DFT results

Within r2SCAN, a C_N center (site 7 of 8) in InGa7N8 (space group Pm) (1-in-16 replacement) is found to have a lattice parameter a of 5.598 Å, a lattice constant b of 3.226 Å, a unit-cell edge length c of 10.59 Å, an average bond length at the dopant site (4 nearest neighbors) of 1.977 Å and a relative change in volume per atom of 0.701 %.
Within r2SCAN, the (010) surface of Cd3ZnS2Se2 (space group Amm2) (5.3 Å film) is found to have an ionization potential of 5.09 eV.
Within OFR2, the (100) facet of Ta2Co2Al (space group P4/mbm) (thickness t = 13.6 Å) is found to have a density of electronic states g(E) within roughly 0.2 eV on either side of the Fermi level of 0.757 states/eV per atom.
A Pb_Sb center in Sc4CSb2 (space group I4/mmm) (1-in-10 replacement) was studied in r2SCAN, where its substitutional energy equals 0.74 eV.
Within HISS, a (001) thin film of MgAs2 (approximately 8 Å thick, with Sb on the outermost As sites) is found to have a calculated Eg^dir of 1.872 eV.
A Si_In center in InAl4P5 (space group Cm) (1-in-5 replacement) was studied in LDA (remark: doubtful: it includes the strain energy of another functional's geometry), where its substitutional energy equals 0.81 eV.
Within r2SCAN, the (100) facet of RhPt3 (space group I4/mmm) (thickness t = 9.7 Å) is found to have a density of electronic states g(E) within roughly 0.2 eV on either side of the Fermi level of 1.749 states/eV per atom.
The (110) surface of Pt4Cu (space group I4/m) (8.6 Å film) was studied in PBEsol, where its calculated bandgap energy equals 0.00 eV.